Simulation summary

Compound; Symmetry; System; Theory; Remark; Result
HgPbSeTe; #186; two-dimensional crystal, 2 monolayers; LAK; doubtful; ionization potential 5.8 eV
NbTi2N3(110) surface; #139; 8.6 Å thick layer; GGA-PBEsol; -; surface energy 1.4 J/m2
HgCdSTe(11-20) surface; #156; 8.7 Å thick layer; GGA-PBEsol; -; electron affinity 4.5 eV
ordered Bi2S1.5Se1.5; #12; two-dimensional crystal, 1 monolayer; PBE+D3; -; ionization potential 6.2 eV
SnLi2N2(10-11) surface; #164; 7.5 Å thick layer; HSE06@PBE; -; electron affinity 1.9 eV
ZrTi3; P63/mmc; (0001) surface, 7.0 Å film; EAM (force field); -; surface energy 1.4 J/m2
Cu3InO2; #166; neutral O self-interstitial (O_i), 24-atom supercell, referenced to the pure elements; GGA-PBE; -; formation energy -0.9 eV
B3N2P; #156; -; PET-OMat-S (machine-learned potential); -; formation energy -0.5 eV/atom